In₂Ga₃As₅ (R3m)
functional: PET-OMat-S (machine-learned potential)
softest optical mode frequency at q = 0 (negative if unstable): 34.79 cm⁻¹